Crystal  Symmetry  System  Method  Remark  Result
YAg2Ga2  I4/mmm  -  PET-OMat-S (machine-learned potential)  -  volume 20.0 Å3/atom
MnB4 (manganese tetraboride)  Pnnm  biaxially strained by +3% in the (100) plane, cell otherwise fixed  DFT (PBEsol)  doubtful  energy difference ΔE with respect to the unstrained lattice 28.61 meV atom⁻¹
La2Bi  I4/mmm  -  MACE-MPA-0 (machine-learned potential)  -  E_f -0.76 eV atom⁻¹
Ba2Mg3Sb2O2  I4/mmm  constrained to the Ba2Mn3Sb2O2 lattice  rMS-RPBEl  -  computed minimum direct energy gap 0.977 eV